Computed values

| crystal | symmetry | case | functional | result |
|---|---|---|---|---|
| orthorhombic DyLaNi₂C₄ | No. 38 | +2.4% biaxial strain in the (001) plane, other dimensions held | SevenNet-l3i5 (machine-learned potential) | strain energy per atom 14.38 meV/atom; mean in-plane stress σ_∥ (positive = tensile) 6.954 GPa |
| LaYPt4Ga4 | P4mm | +2% biaxial strain in the (001) plane, other dimensions held | DFT (PBEsol) | strain energy per atom 12.45 meV/atom; mean in-plane stress σ_∥ (positive = tensile) 4.734 GPa |
| zinc blende BP | - | +3% uniaxial strain along [111] | r2SCAN meta-GGA | strain energy per atom 13.26 meV/atom; uniaxial stress (tension positive) 11.86 GPa |
| Bi₅SbS₉ | - | sheet, +1% biaxial strain in its plane | DFT (PBE) | strain energy per atom 1.314 meV/atom; avg. in-plane σ_2D (tension > 0) 0.850 N/m |
| orthorhombic Si₅C₃Ge₂ | No. 44 | +1% biaxial strain in the (001) plane | PET-OMat-S (machine-learned potential) | strain energy per atom 1.788 meV/atom; mean in-plane stress σ_∥ (positive = tensile) 2.040 GPa |
| monoclinic ordered MoS₀.₅SeTe₀.₅ | No. 8 | -1.2% uniaxial strain along [001] | PET-OMAD-S+D3(BJ) (machine-learned potential) | strain energy per atom 1.408 meV/atom; uniaxial stress (tension positive) -2.006 GPa |
| KSc3VP4 | P-43m | +1.2% biaxial strain in the (001) plane | PET-OMat-S (machine-learned potential) | strain energy per atom 1.563 meV/atom; mean in-plane stress σ_∥ (positive = tensile) 0.739 GPa |
| hexagonal Si₃As₃N | No. 176 | -1.5% biaxial strain in the (0001) plane | PET-OMat-S+D3(BJ) (machine-learned potential) | strain energy per atom 2.055 meV/atom; mean in-plane stress σ_∥ (positive = tensile) -1.041 GPa |